We ran r2SCAN meta-GGA on a substitutional Be impurity at the Ti site (Be_{Ti}) in tetragonal perovskite lead(II) titanate and found that its nearest-neighbor Be-O distance (charge state 0) is 1.55 angstrom, its beryllium displacement from the lattice site in the 0 charge state is 1.00 angstrom, its nearest-neighbor Be-O distance (charge state -2) is 1.55 angstrom and its beryllium displacement from the lattice site in the -2 charge state is 0.78 angstrom.